Simulation summary

Formula & Symmetry & Case & Method & Remark & Result \\
\hline
CaAu2In & P63/mmc & (10-10) surface, 12.2 Å film & PBEsol & - & DOS within ~0.2 eV of E$_F$ 0.497 states/eV per atom \\
Ca3STe2 & P63/mmc & (10-10) surface, 11.0 Å film & r²SCAN & doubtful: the cells may differ in a second way, such as a distortion that only some of them made, so their differences needn't come from the stated change & ionization potential (IP) 4.2 eV \\